First-principles data

| formula | symmetry | system | functional | remark | electron affinity (EA) [eV] | observed |
|---|---|---|---|---|---|---|
| Ga3AsSb2(100) surface | Imm2 | 4.2 Å film | DFT (PBEsol) | - | 3.9 | - |
| Bi2Sb2Se3Te3 | - | neutral tellurium vacancy (VTe) (next to 3 Sb) in a sheet, 20-atom cell | DFT-LDA | doubtful | 5.0 | - |
| delafossite LaCuO2(11-20) surface | R-3m | 3.9 Å film | r2SCAN meta-GGA | - | 1.5 | - |
| TiPt2TeSSe4 | - | atomically thin sheet | HSE06 hybrid DFT | - | 4.5 | - |
| A-type La2O3(0001) surface | - | 18.5 Å film | PBE+D4 | - | 1.6 | La2O3 (P-3m1): electron affinity 1.9 eV |
| Cd2SbPO6 | - | atomically thin sheet | r2SCAN meta-GGA | doubtful | 5.8 | - |
| BiSbSeTe2 | C2/m | sheet, 2 layers | HSE06@PBE | - | 4.3 | - |
| LaBiS3(11-20) surface | P3m1 | 6.9 Å film | LAK | - | 3.0 | - |
| CdS(10-10) surface | P6_3/mmc | 9.9 Å film | DFT (PBE) | - | 4.9 | CdS (P63mc): electron affinity 4.5 eV (n-type) |
| Hf3ZrSe8 | C2/m | atomically thin sheet, 2 layers | PBE0@PBE | - | 4.4 | - |
| 1T-HfSe2 | P-3m1 | atomically thin sheet, 5 layers | HSE06@PBE | - | 4.8 | - |
| InSb-I(110) surface | - | 4.6 Å film | DFT (PBEsol) | - | 3.8 | electron affinity 4.59 eV (single crystal, (110) face, photoelectric threshold minus gap) |
| rock-salt CsI(001) surface | - | 15.6 Å film | r2SCAN+D4 | - | 1.2 | CsI (Pm-3m): electron affinity 0.1 eV |
| InN | - | (10-10) film, about 12 Å thick, with Ga for the outermost In | DFT (PBEsol) | - | 5.1 | - |
| corundum-type In2O3(0001) surface | R-3c | 4.9 Å film | HSE06@PBE | - | 4.1 | In2O3 (Ia-3): electron affinity 4.5 eV |
| In2GaAs3(100) surface | I-4m2 | 4.2 Å film | DFT (PBEsol) | - | 3.9 | - |
| hexagonal diamond Sn | P63/mmc | (10-10) surface, 8.0 Å film, hydrogen-capped | DFT (PBEsol) | - | 3.9 | - |
| AlAs | - | thin (110)-oriented layer, about 10 Å thick | AM05 | - | 4.5 | - |
| InAs | - | thin (110)-oriented layer, about 9 Å thick, with N for the outermost As | HSE06@PBE | - | 5.2 | - |
| zinc-blende GaP(110) surface | - | 17.3 Å film | r2SCAN meta-GGA | - | 4.2 | electron affinity 3.45 eV (single crystal, (110) face, cleaved surface, approximate preliminary value, photoemission) |
| Rb2Se3(110) surface | Cmc2_1 | 18.7 Å film | DFT (PBEsol) | - | 3.2 | - |
| InCu3O2 | P2 | (100) surface, 4.6 Å film | DFT (PBEsol) | - | 3.6 | - |
| Ge3Si(10-10) surface | P6_3mc | 7.0 Å film, hydrogen-capped | r2SCAN+rVV10 | - | 3.5 | - |
| InGa2AlSb4 | R3m | (11-20) surface, 8.8 Å film | r2SCAN+rVV10 | - | 3.9 | - |
| HfZrO4(010) surface | P2_1/c | 9.8 Å film | PBE0@PBE | - | 2.5 | - |
| orthorhombic tridymite (SiO2) | C2221 | (110) surface, 4.4 Å film | DFT (PBEsol) | - | 2.9 | SiO2 (phase not stated): electron affinity 0.9 eV |
| B1 ZnO(001) surface | - | 6.4 Å film | PBE0@PBE | - | 3.6 | ZnO (P63mc): electron affinity 4.35 eV (approximate) |
| PbSnTe2(110) surface | P4/mmm | 9.5 Å film | DFT (PBEsol) | - | 3.9 | - |
| GaAs | - | thin (10-10)-oriented layer, about 10 Å thick, with P for the outermost As | HSE06@PBE | - | 3.6 | - |
| vacancy-ordered double perovskite Cs2SnCl6(111) surface | - | 6.2 Å film | DFT-LDA | - | 4.4 | - |
| zinc-blende CdSe(110) surface | F-43m | 13.2 Å film | PBE+D3(BJ) | - | 4.6 | CdSe (wurtzite, P63mc): electron affinity 4.95 eV (300 K) |
| Si3N4 | - | (0001) film, about 7 Å thick, with As for the outermost N | DFT-LDA | - | 4.2 | - |